Computed values

With SevenNet-0+D3(BJ) (machine-learned potential), we obtain for ilmenite-type LiTaO3 (remark: without LO-TO splitting) a highest optical phonon frequency at Γ of 762 cm-1.